wurtzite CdS in P63mc, N on S's site, with the pure elements as reservoirs by r²SCAN+rVV10 with HSE06 band edges (remark: not checked against measurements) → formation energy with the Fermi level at midgap 3.64 eV, thermodynamically stable charge state at EF = E_VBM + Eg/2 -1 e
3C-SiC in F-43m, Zr on Si's site, with the pure elements as reservoirs by rev-vdW-DF2 with HSE06 band edges (remark: not checked against measurements) → formation energy with the Fermi level at midgap 2.29 eV, thermodynamically stable charge state at EF = E_VBM + Eg/2 0.00 e
ceria (CeO2), W-on-Ce substitution (WCe), each chemical potential set to the energy per atom of the pure element by r²SCAN with HSE06 band edges (remark: not checked against measurements) → formation energy with the Fermi level at midgap 3.34 eV, thermodynamically stable charge state at EF = E_VBM + Eg/2 2 e
YAG (Al5Y3O12), Ru interstitial defect (Ru(i)), each chemical potential set to the energy per atom of the pure element by r²SCAN with HSE06 band edges (remark: a lower state may be missing; not checked against measurements) → formation energy with the Fermi level at midgap 6.52 eV, thermodynamically stable charge state at EF = E_VBM + Eg/2 2 e
ordered GeSe0.75S0.25 in P-1, As-on-Se substitution (AsSe), ordered alloy, site 2i, nearest neighbors Ge ×3, mean distance 2.57 Å, μ set to pure-element values by rev-vdW-DF2 with HSE06 band edges (remark: not checked against measurements) → formation energy with the Fermi level at midgap 0.85 eV, thermodynamically stable charge state at EF = E_VBM + Eg/2 -1 e
wurtzite ZnO in P63mc, interstitial Fe, with the pure elements as reservoirs by rev-vdW-DF2 with HSE06 band edges (remark: a lower state may be missing; not checked against measurements) → formation energy with the Fermi level at midgap 1.88 eV, thermodynamically stable charge state at EF = E_VBM + Eg/2 2 e
Si2ON2 in Cmc21, Li on Si's site, with the pure elements as reservoirs by r²SCAN with HSE06 band edges + a polaron self-interaction correction (remark: not checked against measurements) → formation energy with the Fermi level at midgap 5.51 eV, thermodynamically stable charge state at EF = E_VBM + Eg/2 -2 e
zinc-blende InAs in F-43m, Pt-on-In substitution (PtIn), each chemical potential set to the energy per atom of the pure element by r²SCAN+rVV10 with HSE06 band edges (remark: not checked against measurements) → formation energy with the Fermi level at midgap 1.88 eV, thermodynamically stable charge state at EF = E_VBM + Eg/2 1 e